DFT results

- decomposition of surface-bound OCFO to surface-bound CO2 and fluorine adatom on Ir(100): RPBE//rev-vdW-DF2 (remark: the saddle is mainly another motion than the bond's breaking) activation energy from the adsorbed reactant 0.88 eV
- decomposition of surface-bound CF2 to surface-bound CF and fluorine adatom on Rh(100): RPBE//rev-vdW-DF2 activation energy from the adsorbed reactant 0.42 eV